Simulation summary

compound  case  theory  intrinsic atomic orbital charge on Pt [e]  mean intrinsic atomic orbital charge per Cl ligand [e]
[PtCl4]2- (solvent: water)  four-coordinate square planar, total spin 0  ωB97M-V/SMD//B3LYP-D4 with no outer waters  0.53  -0.63